| Compound | Space group | Case | Theory | Remark | Result |
|---|---|---|---|---|---|
| ZrSrSb2O8 | Cmmm, no. 65 | - | hybrid DFT (HSE06) | doubtful: two programs disagree under PBEsol | formation energy from the elements -2.14 eV atom⁻¹ |
| Sr2Cs2PAs | P4mm, no. 99 | Vac_{Sr}^{×} center, 24-atom supercell | DFT (LDA) | doubtful: the moment doesn't fit the electron count, so bands are partly filled on this k-mesh | total magnetic moment per cell 1.865 μB; highest spin magnetic moment among all atomic sites 0.150 μB |
| SrCuMnSe3 (strontium copper manganese selenide) | Cmcm, no. 63 | (1 1 0) surface plane, film 7.5 angstroms in thickness | PBEsol+DMFT | - | calculated E_gap 0.00 eV |
| Zn4C4PN7 | P1, no. 1 | - | DFT-PBEsol | - | calculated E_gap 2.57 eV |
| intermetallic BaCu2Al | - | slab cut parallel to the (11-20) plane, approximately 13 Å thick, indexed in the ordered unit cell, with Ca on the outermost Ba sites | hybrid DFT (HSE06) | - | calculated E_gap 0.00 eV |
| strontium zinc oxide (SrZnO2) | P3121, no. 152 | (10-10) surface plane, film 11.4 angstroms in thickness | r2SCAN+D3(BJ) | - | electron affinity 2.05 eV |
| Zn8SeTe7 | Cm, no. 8 | F_{i}^{×} center, supercell size: 32 atoms, reference: pure elements | hybrid DFT (HSE06) | doubtful: it includes the strain energy of another functional's geometry | formation energy E_f -1.30 eV |
| La4O | Pm-3m | - | r2SCAN+rVV10 | - | near-Fermi-level density of states (DOS, window half-width ≈ 0.4 eV) 1.087 states/eV per atom |
| intermetallic SrZn2 | P6/mmm, no. 191 | (10-11) surface plane, film 14.2 angstroms in thickness | DFT-PBEsol | - | work function 2.62 eV |
| HgPbBaO2Br2 | Cm, no. 8 | (0 1 0) surface plane, film 8.2 angstroms in thickness | HISS+SOC | - | valence band maximum below the vacuum level 6.23 eV |
| intermetallic HfNbPd | P4/nmm, no. 129 | (1 0 0) surface plane, film 6.8 angstroms in thickness | MACE-MPA-0 (machine-learned potential) | - | surface formation energy 2.02 J m⁻² |
| LiNi2P2 (lithium nickel phosphide) | I4/mmm, no. 139 | - | r2SCAN+rVV10 | - | near-Fermi-level density of states (DOS, window half-width ≈ 0.4 eV) 0.488 states/eV per atom |